Calculated properties

We ran r2SCAN+rVV10 on Cs3ZnI5 (Pnma, No. 62) and found that its energy above hull is 0.0 meV/atom, its cohesive energy is 2.72 eV/atom, its density is 4.40 g/cm³ and its formation energy with spin-orbit coupling is -1.448 eV/atom.

We ran r2SCAN on CaNiAl5 (P4/mmm, No. 123) and found that its resistivity times mean free path along worst axis is 25.7 ×10⁻¹⁶ Ω m².

When C2H3N (Cmc21) is calculated with r2SCAN+rVV10, the shear modulus is 7.7 GPa, the Young's modulus is 19.2 GPa, the Poisson ratio is 0.24, the density is 1.21 g/cm³, the hydrostatic bulk modulus is 12.4 GPa and the universal anisotropy index is 0.73.

When TlS2IO8 (C2/m, No. 12) is calculated with r2SCAN shifted to the HSE06 gap, the refractive index at long wavelengths is 1.80, the electronic permittivity is 3.26, the refractive index at 589 nm is 1.85, the birefringence at long wavelengths is 0.298, the birefringence at 589 nm is 0.339 and the Abbe number is 22.

When Zr3RhGa5 (P-62m, No. 189) is calculated with r2SCAN, the shear modulus is 78.9 GPa, the Young's modulus is 199 GPa, the Poisson ratio is 0.26, the density is 7.79 g/cm³, the hydrostatic bulk modulus is 136 GPa and the universal anisotropy index is 0.39.

When SrY2Ru (P4/mmm, No. 123) is calculated with r2SCAN, the mean Bader basin volume (Sr) is 28.8 Å³, the mean Bader basin volume (Y) is 29.1 Å³ and the mean Bader basin volume (Ru) is 34.1 Å³.

When CrMoO4 (I41md, No. 109) is calculated with r2SCAN+U, the log moment slope with log volume is 0.22 and the hydrostatic bulk modulus is 227 GPa.

We ran r2SCAN+rVV10 on FrBiO2 (C2/c, No. 15) and found that its mean Bader basin volume (Fr) is 38.5 Å³, its mean Bader basin volume (Bi) is 26.7 Å³ and its mean Bader basin volume (O) is 17.0 Å³.